Computed values

With r2SCAN+rVV10, corrected for spin-orbit coupling, we obtain for CdI2-type PdTe2 a formation energy per atom of -0.3 eV per atom. In the lab, it shows a formation enthalpy of -75.75 kJ/mol (298.15 K, solution calorimetry).